{"formula": "lithium oxide (Li₂O)", "case": "(311) surface slab, about 14 Å thick, with Na for the outermost Li", "xc": "r2SCAN", "E_vac − E_VBM [eV]": 2.88}
{"formula": "ordered Mg₀.₅Cd₀.₅S", "sg": "#160", "case": "(112̄0) slab, 4.1 Å film", "xc": "TASK", "E_vac − E_VBM [eV]": 6.55}